DFT results

Task: estimate the PBEsol result for the (100) surface of SiSn (space group Imm2) (6.3 Å film, hydrogen-capped).
Answer: ionization potential 4.65 eV

Q: What does PBE give for a sheet of Pb5Ge3Se8 (remark: doubtful)?
A: The ionization potential is 4.22 eV.

Q: What does PBE+D3(BJ) give for a free-standing 2D crystal of romarchite (SnO) (4L)?
A: The ionization potential is 4.21 eV.
In the lab, SnO (P4/nmm) shows an ionisation energy of 4.65 eV (film, p-type, measured in air, photoelectron spectroscopy in air).

Task: estimate the PBE result for a (11-20)-oriented surface of lead cadmium telluride PbCdTe2 (space group R-3m, no. 166) (9.0 Å thick film).
Answer: ionization potential 4.81 eV

Q: What does LDA give for a sheet of Mo4Se5S3 (space group Cm) (1 layer) (remark: doubtful)?
A: The ionization potential is 5.86 eV.

Task: estimate the r²SCAN result for a free-standing 2D crystal of ordered Zr0.5Ti0.5Se2.
Answer: ionization potential 5.67 eV

Task: estimate the HSE06@PBE result for a free-standing 2D crystal of S3 Sb2 (space group C2/m, no. 12) (layer number N = 1).
Answer: ionization potential 6.51 eV

Q: What does HSE06@PBE give for the (100) surface of SiO2 (space group I41/amd) (7.0 Å film)?
A: The ionization potential is 8.56 eV.
Measurements on SiO2 (amorphous) find an ionisation energy of 9.4 eV.

Q: What does HSE06@PBE give for a (010)-oriented surface of ordered K0.8Na0.2Cl (space group Immm, no. 71) (6.2 Å thick film)?
A: The ionization potential is 7.23 eV.

Task: estimate the HSE06@PBE result for a free-standing 2D crystal of Bi1 Ge1 Sb1 Se2 Te2.
Answer: ionization potential 5.73 eV

Task: estimate the HSE06@PBE result for a (100)-oriented surface of Cl4 H2 Mg3 (space group I4/mmm, no. 139) (7.3 Å thick film).
Answer: ionization potential 8.27 eV

Q: What does HSE06 give for a free-standing 2D crystal of 3R-MoSSe (layer number N = 1) (remark: doubtful)?
A: The ionization potential is 5.70 eV.